Computed values

formula; space group; system; functional; remark; result; expt.
2H delafossite cuprous aluminate; -; V_Cu×, Cu-rich; r²SCAN; -; formation energy 1.13 eV; -
AlGa₂N₃(100) surface; Imm2; outermost layer AlGa2N3, subsurface AlGa2N3, from the bulk band edges; r²SCAN; -; IP 6.15 eV; -
InSbSe; Pm; O on Se's site, site 1a at 0.6 0 0.86, in the growth that favours it most; r²SCAN+rVV10 with HSE06 band edges; -; "E_form at the VBM (q = 0) 0.87 eV; E_form at the VBM (q = -1) 2.55 eV; E_form at the VBM (q = -2) 4.44 eV"; -
VMo₀.₇₅P₀.₂₅O₅; P4/n; random alloy; r²SCAN+U+rVV10; -; E_f -2.17 eV per atom; -
RuB₂ (ruthenium diboride); Pmmn; dilute Rh solute; r²SCAN; it replaces Ru; "solution energy referenced to the solute chemical potential at saturation 0.66 eV; volume change of the host lattice 0.6 Å³ per solute atom"; -
ErO₂H₂Cl(10-1) surface; P2₁/m; outermost layer O, subsurface H; r²SCAN+rVV10; 4f levels left out; mean of the two principal surface stresses (tension positive) 1.3 N/m; -
Y₂SiO₅ (YSO); P2₁/c; Oᵢ, in the growth that favours it most; r²SCAN with HSE06 band edges; further charges may be stable; "E_form at the VBM (q = +2) 0.89 eV; E_form at the VBM (q = +1) 1.34 eV; E_form at the VBM (q = 0) 2.40 eV; E_form at the VBM (q = -1) 5.32 eV; E_form at the VBM (q = -2) 8.24 eV"; -
HfZrO4; Cmmm; Ge on Zr's site; DD-RSH-CAM; -; "charge-state transition level (+2/+1) referenced to the VBM 0.95 eV; charge-state transition level (+2/+1) under the CBM 5.49 eV; charge-state transition level (+1/0) referenced to the VBM 1.63 eV; donor ionization energy (+1/0) 4.82 eV; charge-state transition level (0/−2) referenced to the VBM 4.63 eV; charge-state transition level (0/−2) under the CBM 1.82 eV"; -
baddeleyite-type hafnia; -; Hᵢ–V_Hf center; HSE06; "the host may rearrange around v_Hf–H_i(-5); v_Hf–H_i(-5) may not be converged; shallow levels aren't counted"; lowest stable charge state -5 e; -
Sc2ZrMoO8; Cmmm; (112) surface, ending in O over 3 O; r²SCAN; -; mean of the two principal surface stresses (tension positive) -0.1 N/m; -
triclinic CaGe₂O₅; -; V_Ca×, Ca-rich; r²SCAN; -; "formation energy before relaxation 11.60 eV; variation of the total magnetic moment 2 μB"; -
PrKS₂(10-14) surface; R-3m; outermost layer S, subsurface KPr, from the bulk band edges; HSE06; 4f levels left out; IP 5.46 eV; -
alpha-lanthanum metaborate; -; Laᵢ; r²SCAN with HSE06 band edges; -; "no-phonon line energy for hole trapping by the defect in charge state +2 4.22 eV; dFC (hole capture, initial charge state +2) 0.99 eV; mean energy of the phonons coupled to hole capture by a centre of charge +2 66 meV; lower limit on the Huang–Rhys factor for hole capture by a center of charge +2 15.1; classical barrier for nonradiative hole capture in charge state +2 2.62 eV; luminescence peak if a centre of charge +2 captures a hole radiatively 3.23 eV"; -
SnZr₈(100) surface; I4/mmm; outermost layer 3 Zr, subsurface 3 Zr; r²SCAN; -; vacuum work function 3.10 eV; -
LaPdBi; F-43m; O on Bi's site, in the growth that favours it most; r²SCAN+rVV10 with HSE06 band edges; -; formation energy for EF in the middle of the band gap 3.54 eV; -
Ga₁.₅Y₀.₅Se₃; Cc; random alloy; HSE06; The cell didn't keep the structure that is given, since its atoms moved up to 1.9 Å from their sites, so its values are those of a distorted form; computed band gap with SOC 2.10 eV; -
AlHg₂CuTe₄; Pmn2₁; Li_Hg; HSE06; -; "acceptor ionization energy (0/−1) 0.03 eV; charge-state transition level (0/−1) under the CBM 0.98 eV"; -
PtAgTeO₆(001) surface; C2/c; outermost layer 3 O, subsurface PtTe, from the bulk band edges; HSE06; -; electron affinity χ 7.79 eV; -
β-tridymite silica; -; -; r²SCAN; -; E_f -3.00 eV per atom; SiO2 (phase not stated): formation enthalpy -217.7 kcal/mol (298 K, crystalline)
SiSe₂ (silicon diselenide); P2₁/c; Si_Se, site 4e at 0.16 0.03 0.2; HSE06; -; "charge-state transition level (+2/+1) referenced to the VBM 0.02 eV; charge-state transition level (+2/+1) under the CBM 3.07 eV; charge-state transition level (+1/0) referenced to the VBM 0.50 eV; donor ionization energy (+1/0) 2.59 eV; acceptor ionization energy (0/−1) 2.27 eV; charge-state transition level (0/−1) under the CBM 0.82 eV"; -
orthorhombic TiLa₂O₅; -; Ti_La, site 4c at 0.1 0.25 0.22; r²SCAN with HSE06 band edges; -; "charge-state transition level (+1/0) referenced to the VBM 3.72 eV; donor ionization energy (+1/0) 1.41 eV; acceptor ionization energy (0/−1) 4.52 eV; charge-state transition level (0/−1) under the CBM 0.60 eV"; -
ordered Cd₀.₅Zn₀.₅Se; Cm; V_Zn, site 2a at 0.49 0 0.48, in the growth that favours it most; r²SCAN+rVV10 with HSE06 band edges; further charges may be stable; "E_form at the VBM (q = +2) 1.91 eV; E_form at the VBM (q = 0) 2.15 eV; E_form at the VBM (q = -1) 2.40 eV; E_form at the VBM (q = -2) 3.25 eV"; -
type-I clathrate Ba₄Si₂₃(110) surface; -; outermost layer BaSi₂ (out of BaSi₄), subsurface 2 Si; r²SCAN; -; vacuum work function 2.94 eV; -
IrNiMg(101) surface; Imma; outermost layer a half layer of Ni, subsurface Mg; r²SCAN; -; mean of the two principal surface stresses (tension positive) 1.8 N/m; -